Calculated properties

When hexagonal nickel germanide (Ni2Ge) (P6_3/mmc) is calculated with HISS, the density of states N(E) averaged over approximately EF ± 0.4 eV is 0.347 states/eV per atom. When a (0 0 1)-oriented surface of tetragonal barium iridium germanide (BaIr4Ge6) (I-42m) (9.0 Å thin film) is calculated with HSE12 (remark: doubtful: it includes the strain energy of another functional's geometry), the surface energy per unit area is 1.18 J m⁻². When a (11-20)-oriented surface of hcp Ni (3.7 Å thin film) is calculated with PBEsol, the net magnetic moment μ is 0.77 μB per atom. When tetragonal Sc2NiGa intermetallic (P4/mmm) is calculated with PBEsol (remark: without LO-TO splitting), the highest-frequency Γ mode without LO–TO splitting is 264 cm-1. When the neutral H_i defect in tetragonal NiAg8 intermetallic (I4/mmm) (27-atom supercell, referenced to the pure elements) is calculated with r2SCAN, the formation enthalpy is 0.15 eV. We ran r2SCAN on the neutral Sn_i defect in orthorhombic niobium tin germanide (Nb5SnGe2) (Fmmm) (32-atom supercell, referenced to the pure elements) and found that its formation enthalpy is 5.30 eV. We ran r2SCAN on the Hf_W defect in cubic WGa4 intermetallic (Im-3m) (site fraction 1/5) and found that its lattice parameter a is 5.914 angstrom, its average bond length at the dopant site (8 nearest neighbors) is 2.640 angstrom and its atomic volume change ΔΩ/Ω0 is 3.601 %. We ran HSE12 on a (11-20)-oriented surface of hexagonal lanthanum rhodium arsenide (La2RhAs2) (P6_3/mmc) (8.5 Å thin film) and found that its density of states N(E) averaged over approximately EF ± 0.2 eV is 0.436 states/eV per atom. When cubic CsRbLiCdF6 (F-43m) is calculated with SevenNet-0 (machine-learned potential), the compression modulus is 33 GPa. We ran HSE06 on the Ni_Ga defect in wurtzite GaN (site fraction 1/18) (remark: doubtful: it includes the strain energy of another functional's geometry) and found that its substitution energy is 2.59 eV. We ran r2SCAN on the (100) surface of MgPdAu6 (I4/mmm) (4.0 Å film) and found that its density of states N(E) averaged over approximately EF ± 0.2 eV is 0.442 states/eV per atom. We ran PBEsol on a (10-10)-oriented surface of hexagonal Ta2Fe3Ga intermetallic (P6_3/mmc) (8.3 Å thin film) and found that its net magnetic moment μ is 0.71 μB per atom. When a neutral S-on-Se antisite (site 3 of 4) in a sheet of Sn3GeS4Se4 (36-atom cell, from the pure elements) is calculated with PBEsol, the formation enthalpy is -0.18 eV. We ran HSEsol on a sheet of NbFe2Te3 (P21/m) (2 layers) and found that its calculated VBM–CBM gap is 0.00 eV. When the neutral Va_Pb defect (next to 3 S and 3 Se) in monoclinic ordered PbS0.4Se0.6 (C2/m) (30-atom supercell, referenced to the pure elements) is calculated with PBEsol, the formation enthalpy is 2.20 eV. We ran PBEsol on a (10-10)-oriented surface of trigonal Sc3NiAu2 intermetallic (P-3m1) (4.0 Å thin film) and found that its surface energy per unit area is 1.42 J m⁻². We ran vdW-DF on the (110) surface of FeIr2Ni8 (C2/m) (6.8 Å film) and found that its net magnetic moment μ is 0.76 μB per atom. We ran BEEF-vdW on a neutral Cr vacancy in Ba3ZrCr2O9 (P-3m1) (30-atom cell) and found that its density of states N(E) averaged over approximately EF ± 0.4 eV is 0.335 states/eV per atom, its spin polarization near the Fermi level is 62.68 %, its net spin magnetisation per cell is 2 Bohr magnetons and its largest on-site spin moment is 1.165 Bohr magnetons. We ran PET-MAD-S 1.6 (machine-learned potential) on orthorhombic Ba2Ru2AsPF2 (Imma) and found that its E_f is -2.18 eV/atom. We ran LDA on rhombohedral zirconium nitride (Zr3N2) (R-3c) and found that its density of states N(E) averaged over approximately EF ± 0.4 eV is 0.507 states/eV per atom. We ran optB88-vdW on a neutral Sb vacancy (8-fold site) in RbMg4Sb3 (R-3m) (32-atom cell) and found that its largest on-site spin moment is 0.020 Bohr magnetons. When a (11-20)-oriented surface of rhombohedral titanium iron antimonide (Ti2Fe3Sb2) (R3m) (8.3 Å thin film) is calculated with r2SCAN, the surface energy per unit area is 1.95 J m⁻². When the Ge_Ga defect (site 1 of 3) in monoclinic gallium aluminum nitride (Ga3Al4N7) (Cm) (site fraction 1/6) is calculated with LDA, the calculated widest DOS gap near the Fermi level EF is 2.890 eV and the calculated occupied-unoccupied gap is 0.000 eV. We ran r2SCAN on the neutral Va_Se defect (next to 1 In and 2 Sb) in a sheet of InSbSe3 (20-atom supercell, referenced to the pure elements) (remark: doubtful) and found that its formation enthalpy is 1.72 eV.